crystal  space group  method  cell volume per atom [A^3/atom]
Pd5 V1 Zn1  P4/mmm, No. 123  r2SCAN meta-GGA  15.3